Computed values

## CaIF in P4/nmm
HSE06 hybrid DFT results
calculated E_g (direct): 5.50 eV

## InSiTe3 in R-3
HSE06 hybrid DFT results
calculated VBM–CBM gap: 1.21 eV

## Sr2SiS4 in P21/m, No. 11
diffusion Monte Carlo on cohesion (with LDA's fixed nodes) results
cohesive energy E_coh from diffusion quantum Monte Carlo: 4.66 eV/atom

## monoclinic sulfur(VI) fluoride, (310) slab
r²SCAN+rVV10 results
E_surf: 0.10 J m-2